r2SCAN predicts that Bi7Ta3O18 (space group P1) has a Frohlich constant for electrons of 2.44, an electron polaron binding energy Ep of 154 meV, a conduction-band polaron mass of 1.5 m₀ and an average longitudinal optical (LO) phonon energy of 61 meV.